{"compound": "amorphous oxide of In and Zn in the atomic ratio 2:1", "system": "In atom (bonded to 6 O; to 5 O without the defect; 3.90 Å from the defect) at an O vacancy (charge +2; the missing O was bonded to 4 In; nearest metals In at 2.0 Å, In at 2.1 Å, In at 2.3 Å, In at 2.6 Å and In at 3.4 Å)", "method": "LAK on r²SCAN geometries", "remark": "such values missed their lab check, which had only other elements; a learned potential made the glass", "¹¹⁵In quadrupole coupling C_Q (eQV_zz/h) [MHz]": 334}
{"compound": "pair of neutral He and Rb atoms in vacuum", "system": "best candidate found for the electronic ground state", "method": "scalar-relativistic r²SCAN", "highest occupied one-electron energy level at an internuclear separation of 2.2 Å [eV]": -2.31, "highest occupied one-electron energy level at an internuclear separation of 2.4 Å [eV]": -2.32, "highest occupied one-electron energy level at an internuclear separation of 2.6 Å [eV]": -2.34, "highest occupied one-electron energy level at an internuclear separation of 2.8 Å [eV]": -2.36, "highest occupied one-electron energy level at an internuclear separation of 3 Å [eV]": -2.38, "highest occupied one-electron energy level at an internuclear separation of 3.25 Å [eV]": -2.40}